Computed values

compound	space group	method	result
C12H8CoCuN8O4	C2/c	r²SCAN+rVV10	G 10.0 GPa; Young's modulus 25.9 GPa; Poisson's ratio σ 0.29; ρ 1.77 g/cm^3; bulk modulus of elasticity 11.3 GPa; Ranganathan–Ostoja-Starzewski anisotropy index 9.7
Y3MgIn	Cmcm	r2SCAN	PDOS(E_F) of yttrium 4d orbitals per eV per atom of Y 0.81; PDOS(E_F) of indium 5s orbitals per eV per atom of In 0.008; PDOS(E_F) of indium 5p orbitals per eV per atom of In 0.11
Ir2AgGa2	P4/mbm	r2SCAN	ε_2^inter(3 eV) 7.9; ε_2^inter(5 eV) 9.4
KNaThBr6	P-31c	r²SCAN+rVV10	formation energy per atom -1.9 eV per atom
LiNbO3-type FeO3Sc	-	r²SCAN+U	average atomic basin volume of iron from Bader analysis 7.8 Å3; average atomic basin volume of scandium from Bader analysis 8.4 Å3; average atomic basin volume of oxygen from Bader analysis 12.7 Å3
PSc4Se2Te	P2/m	r2SCAN	plasma energy 3.41 eV; rms electron group velocity at E_F 4.49 ×10⁵ m/s; ρλ 20.2 ×10⁻¹⁶ Ω m²; ω_p,min 2.54 eV; largest intraband plasma frequency 3.81 eV; resistivity scaling figure of merit ρλ for the best axis 16.4 ×10⁻¹⁶ Ω m²
BaGePdSn2	I4mm	r2SCAN	5p-projected electron count per Sn site in the occupied bands 2.7; occupied Sn 5p band center relative to the Fermi level -3.00 eV; 4s-projected electron count per Ge site in the occupied bands 1.6; occupied Ge 4s band center relative to the Fermi level -8.30 eV; 4p-projected electron count per Ge site in the occupied bands 3.0; occupied Ge 4p band center relative to the Fermi level -2.79 eV
CoFeLaP2	I-4m2	r2SCAN	electric field gradient V_zz at La -4.68 ×10²¹ V/m²; asymmetry parameter η of the La EFG tensor 0.00; size of the La NMR quadrupolar coupling C_Q 23.3 MHz; highest NQR transition frequency for La 5.00 MHz; electric field gradient V_zz at Fe -1.81 ×10²¹ V/m²; asymmetry parameter η of the Fe EFG tensor 0.00
Bi3Ca4F2Sr2	I4/mmm	r²SCAN+rVV10	abs. cross section per particle volume (small sphere in water, 400–700 nm) 7.0 μm²/μm³; abs. cross section per particle volume (small sphere in water, 700–1350 nm) 5.6 μm²/μm³
Sr4RhPd	C2/c	r2SCAN	4d-projected electron count per Rh site in the occupied bands 9.0; occupied Rh 4d band center relative to the Fermi level -1.68 eV; 4d-projected electron count per Pd site in the occupied bands 9.7; occupied Pd 4d band center relative to the Fermi level -2.54 eV
AgAuSe	Cc	r²SCAN+rVV10 shifted to the HSE06 gap	refractive index in the long-wavelength limit 2.93; electronic part of the relative permittivity (ε_el) 8.60; refractive index n (λ = 589 nm) 3.53; birefringence in the long-wavelength limit 0.216; birefringence at 589 nm 0.447; direct-transition absorption onset at α = 1 × 10⁴ cm⁻¹ 2.04 eV
La3Co7Zn2	R-3m	r2SCAN	bulk modulus B_0 90 GPa
CeCo3Pu4	P4/mbm	r2SCAN	density of states at the Fermi energy including spin-orbit interaction 1.22 per eV per atom
CoMnTiV	P4mm	r2SCAN	ε_2^inter(3 eV) 31; ε_2^inter(5 eV) 9.9
Zr6RhIn	R-3	r2SCAN	mean Bader effective charge Q_B of Zr 0.65 e; mean Bader effective charge Q_B of Rh -2.47 e; mean Bader effective charge Q_B of In -1.42 e
Cl2FV	C2/m	r²SCAN+U+rVV10	electric field gradient V_zz at V -8.46 ×10²¹ V/m²; asymmetry parameter η of the V EFG tensor 0.26; size of the V NMR quadrupolar coupling C_Q 10.6 MHz; highest NQR transition frequency for V 2.26 MHz; electric field gradient V_zz at F 11.5 ×10²¹ V/m²; asymmetry parameter η of the F EFG tensor 0.44